Simulation summary

Zn diffusion along the Σ13 (320)[001] symmetric tilt grain boundary in fcc Cu was studied in DFT-PBEsol (remark: the same calculation in r2SCAN missed its lab check; may depend on the cell's width), where its Zn interstitial(cy) migration barrier along [2-30] equals 1.48 eV.